{"compound": "Fe4Ni5 intermetallic", "space_group": "I4/mmm", "method": "r2SCAN", "theoretical VBM–CBM gap [eV]": 0.0}
{"compound": "K2S3 (dipotassium trisulfide)", "space_group": "Cmc2_1", "method": "HSE06", "theoretical VBM–CBM gap [eV]": 2.4}
{"compound": "LaCePt2Sb2 (lanthanum cerium platinum antimonide)", "space_group": "P3m1", "method": "HSE06", "theoretical VBM–CBM gap [eV]": 0.0}
{"compound": "CdSe6Br2", "space_group": "C2/m", "method": "HSE06", "theoretical VBM–CBM gap [eV]": 2.1}
{"compound": "Sc2SnPo4", "space_group": "C2/m", "method": "r2SCAN+rVV10", "theoretical VBM–CBM gap [eV]": 0.1}
{"compound": "RbLuFeS3", "space_group": "P21/m", "method": "HSE06", "theoretical VBM–CBM gap [eV]": 1.9}
{"compound": "NH4BAsO4F", "space_group": "Cc", "method": "HSE06", "theoretical VBM–CBM gap [eV]": 6.9}
{"compound": "C26H46O4", "space_group": "P-1", "method": "HSE06", "theoretical VBM–CBM gap [eV]": 4.5}